Simulation summary

pristine Ru(0001) against a methylated amorphous SiO2 model of SiOCH bearing 2.8 Si-CH3 and 1.4 OH groups per nm², initial uptake of RuO4 after the inhibitor C6H6 (100 Pa; a layer with a one-molecule gap in each cell wherever it stays), 10 Pa precursor partial pressure by transition-state theory on r2SCAN+rVV10 (no better than guessing on published processes) (remark: this method missed its lab check on sticking probabilities; first steps on ideal surfaces, not a film's selectivity; one patch of a glass that a learned potential made; the slab may have a lower form; this approach missed its lab check on selectivity; uptake on Ru(0001) may be too high; uptake on SiOCH may be too low) => log10 of the uptake rate on Ru(0001) over that on SiOCH (150 °C) 13.2, log10 of the uptake rate on Ru(0001) over that on SiOCH (250 °C) 11.5